alpha-cristobalite GeO2 in P41212 / LDA / VRH shear modulus G: 27.24 GPa / Hill Young's modulus E_H: 60.78 GPa / stiffness matrix element C11: 57.36 GPa / stiffness matrix element C12: 3.21 GPa / stiffness matrix element C13: 15.40 GPa [measured: GeO2 (amorphous): Young's modulus 43.1 GPa; GeO2 (amorphous, vitreous): shear modulus 18.1 GPa (298 K)]
Cr3PdN in Pm-3m / PET-OMat-S (machine-learned potential) / VRH shear modulus G: 99.39 GPa / Hill Young's modulus E_H: 244.5 GPa / stiffness matrix element C11: 339.7 GPa / stiffness matrix element C12: 56.63 GPa / stiffness matrix element C44: 78.21 GPa / Poisson's ratio from the Hill-averaged bulk and shear moduli: 0.230